Calculated properties

Al8SbAs7 (space group F-43m), B on As's site, an ordered alloy, on the 4b site with 4 Al neighbours at a mean 2.48 Å, with the pure elements as reservoirs
functional: rev-vdW-DF2 with HSE06 band edges
remark: not checked against measurements
defect formation enthalpy with the Fermi energy at midgap: 2.87 eV
favored charge state for the Fermi level at the gap center: -2 e

ordered In0.25Al0.75P (space group P-43m), phosphorus-site sulfur (S_{P}), atomically ordered alloy, each species in equilibrium with its pure elemental phase
functional: DFT-HSE06
remark: not checked against measurements
defect formation enthalpy with the Fermi energy at midgap: -0.54 eV
favored charge state for the Fermi level at the gap center: 1 e
defect formation energy at the valence band maximum (q = +1): -1.74 eV

ordered AlSb0.5As0.5 (space group P-4m2), antimony-site hydrogen (H_{Sb}), atomically ordered alloy, each species in equilibrium with its pure elemental phase
functional: DFT-HSE06
remark: not checked against measurements
defect formation enthalpy with the Fermi energy at midgap: 2.31 eV
favored charge state for the Fermi level at the gap center: 0.00 e
defect formation energy at the valence band maximum (q = +2): 1.79 eV
defect formation energy at the valence band maximum (q = 0): 2.31 eV

Ga7AlAs8 (space group F-43m), Li on Ga's site, an ordered alloy, on the 24g site with 4 As neighbours at a mean 2.46 Å, with the pure elements as reservoirs
functional: r2SCAN with HSE06 band edges
remark: not checked against measurements
defect formation enthalpy with the Fermi energy at midgap: 0.75 eV
favored charge state for the Fermi level at the gap center: -2 e

ordered In0.75Al0.25As (space group P-43m), indium-site gadolinium (Gd_{In}), atomically ordered alloy, each species in equilibrium with its pure elemental phase
functional: DFT-HSE06
remark: the guest's 4f shell is frozen; not checked against measurements
defect formation enthalpy with the Fermi energy at midgap: -1.07 eV
favored charge state for the Fermi level at the gap center: 0.00 e
defect formation energy at the valence band maximum (q = 0): -1.07 eV

ordered In0.25Al0.75As (space group P-43m), indium-site niobium (Nb_{In}), atomically ordered alloy, each species in equilibrium with its pure elemental phase
functional: r2SCAN with HSE06 band edges
remark: not checked against measurements
defect formation enthalpy with the Fermi energy at midgap: 1.62 eV
favored charge state for the Fermi level at the gap center: 0.00 e

rhombohedral Sb2Te3 (space group R-3m), antimony-site erbium (Er_{Sb}), using elemental reference phases for the atomic chemical potentials
functional: r2SCAN+rVV10 with HSE06 band edges
remark: an unsure finite-size correction; the guest's 4f shell is frozen; not checked against measurements
defect formation enthalpy with the Fermi energy at midgap: -3.49 eV
favored charge state for the Fermi level at the gap center: 0.00 e

C-type Dy2O3, interstitial gold atom (Au_{i}), using elemental reference phases for the atomic chemical potentials
functional: r2SCAN with HSE06 band edges
remark: a lower state may be missing; the guest's 4f shell is frozen; not checked against measurements
defect formation enthalpy with the Fermi energy at midgap: 4.12 eV
favored charge state for the Fermi level at the gap center: 1 e

ordered Ga0.25Al0.75P (space group P-43m), aluminum-site rhodium (Rh_{Al}), atomically ordered alloy, each species in equilibrium with its pure elemental phase
functional: rev-vdW-DF2 with HSE06 band edges
remark: not checked against measurements
defect formation enthalpy with the Fermi energy at midgap: 2.52 eV
favored charge state for the Fermi level at the gap center: 0.00 e

ordered ZnSe0.25S0.75 (space group P-43m), selenium-site chlorine (Cl_{Se}), atomically ordered alloy, each species in equilibrium with its pure elemental phase
functional: DFT-HSE06
remark: not checked against measurements
defect formation enthalpy with the Fermi energy at midgap: -0.09 eV
favored charge state for the Fermi level at the gap center: 1 e
defect formation energy at the valence band maximum (q = +1): -1.61 eV

InN, indium-site barium (Ba_{In}), using elemental reference phases for the atomic chemical potentials
functional: DFT-HSE06
remark: an unsure finite-size correction; not checked against measurements
defect formation enthalpy with the Fermi energy at midgap: 1.49 eV
favored charge state for the Fermi level at the gap center: 0.00 e
defect formation energy at the valence band maximum (q = 0): 1.49 eV
defect formation energy at the valence band maximum (q = -1): 2.08 eV

zinc-blende BP, interstitial platinum atom (Pt_{i}), using elemental reference phases for the atomic chemical potentials
functional: r2SCAN with HSE06 band edges
remark: a lower state may be missing; not checked against measurements
defect formation enthalpy with the Fermi energy at midgap: 6.66 eV
favored charge state for the Fermi level at the gap center: 0.00 e

ordered Hf0.5Zr0.5O2 (space group P21), zirconium-site silver (Ag_{Zr}), atomically ordered alloy, each species in equilibrium with its pure elemental phase
functional: DFT-HSE06
remark: a hybrid suits this metal reservoir poorly; not checked against measurements
defect formation enthalpy with the Fermi energy at midgap: 10.72 eV
favored charge state for the Fermi level at the gap center: -3 e
defect formation energy at the valence band maximum (q = +1): 12.19 eV
defect formation energy at the valence band maximum (q = -1): 14.76 eV
defect formation energy at the valence band maximum (q = -2): 16.52 eV
defect formation energy at the valence band maximum (q = -3): 19.33 eV

ordered Mg0.25Zn0.75Se (space group P-43m), zinc-site gadolinium (Gd_{Zn}), atomically ordered alloy, each species in equilibrium with its pure elemental phase
functional: r2SCAN with HSE06 band edges
remark: the guest's 4f shell is frozen; not checked against measurements
defect formation enthalpy with the Fermi energy at midgap: -2.01 eV
favored charge state for the Fermi level at the gap center: 1 e

MgZn7Se8 (space group F-43m), Pd on Mg's site, an ordered alloy, with the pure elements as reservoirs
functional: DFT-HSE06
remark: a hybrid suits this metal reservoir poorly; not checked against measurements
defect formation enthalpy with the Fermi energy at midgap: 3.32 eV
favored charge state for the Fermi level at the gap center: 0.00 e
defect formation energy at the valence band maximum (q = +1): 2.86 eV
defect formation energy at the valence band maximum (q = 0): 3.32 eV
defect formation energy at the valence band maximum (q = -1): 4.71 eV

ceria (CeO<sub>2</sub>) (space group Fm-3m, #225), substitutional Bi on the Ce site, with the pure elements as reservoirs
functional: rev-vdW-DF2 with HSE06 band edges
remark: not checked against measurements
defect formation enthalpy with the Fermi energy at midgap: 7.63 eV
favored charge state for the Fermi level at the gap center: -1 e